First-principles data

rev-vdW-DF2 run on germanium(II) iodide in P-3m1, 2D slab, 2 layers finished: valence band maximum below the vacuum level = 6.04 eV